Calculated properties

[DFT-PBEsol] Mo2N5W3 (P-6m2), [11-20] axis strained uniaxially by +1.6%: electronic density of states near the Fermi level (within about 0.2 eV) = 0.561 states/eV per atom, total energy per atom referenced to zero strain = 4.099 meV atom⁻¹, applied uniaxial stress (σ > 0 for tension) = 8.046 GPa
[DFT-r2SCAN] CuPt (P3m1), (0001) in-plane biaxial strain of +2.25%: electronic density of states near the Fermi level (within about 0.2 eV) = 0.566 states/eV per atom, total energy per atom referenced to zero strain = 15.41 meV atom⁻¹, direction-averaged in-plane stress σip (positive for tension) = 7.679 GPa
[HSE06@PBE] O6PbSnSr2 (C2/m), (001) in-plane biaxial strain of +3%: calculated electronic band gap = 1.5 eV
[DFT-r2SCAN] Ca3Cl2Cu2O4 (I4/mmm), [001] axis strained uniaxially by +1.2%: lattice parameter a = 3.832 Å, unit-cell edge length c = 21.80 Å, D_calc = 3.966 g/cm^3, nearest-neighbor distance averaged over all atoms = 2.233 Å, shortest Ca–X distance (X in the first shell) = 2.464 Å, distance from Ca to its farthest first-shell neighbor = 2.494 Å [experiment: unstrained Ca3Cl2Cu2O4 (I4/mmm): a = 3.861 Å (powder)]
[DFT-PBE] SiGe3O8 (Immm), -1% biaxial strain in the (001) plane: distance from O to its farthest first-shell neighbor = 1.959 Å, εzz (z normal to the (001) plane) = 0.294 %
[DFT-PBE] Hf3O8V (Amm2): magnetic moment per atom = 0.1 μB per atom
[DFT-PBEsol] MoTe2, sheet: calculated electronic band gap = 1.2 eV
[DFT-PBE] BaMnAu2 (P4/mmm), +1% biaxial strain in the (110) plane, other dimensions held: electronic density of states near the Fermi level (within about 0.2 eV) = 0.658 states/eV per atom, Fermi-surface average of vF = 4.901 10⁵ m/s, spin polarisation near the Fermi level = -42.38 %, maximum spin magnetic moment on a single atom = 4.216 Bohr magnetons